{"compound": "V_As near the Al2O3/In0.5Ga0.5As(110) interface", "system": "7.1 Å into the In0.5Ga0.5As from interface 1, the upper (110) face of In0.5Ga0.5As against Al2O3, at a site bonded to 2 Ga + 2 In", "method": "HISS", "remark": "one site in one model; one charge is only metastable; includes a wider rearrangement of the stack; the same calculation in HSE06 missed its lab check", "energy of the -1/-2 transition level relative to the valence-band edge of In0.5Ga0.5As [eV]": 1.32, "energy of the -1/-3 transition level relative to the valence-band edge of In0.5Ga0.5As [eV]": 1.25, "energy of the -2/-3 transition level relative to the valence-band edge of In0.5Ga0.5As [eV]": 1.19}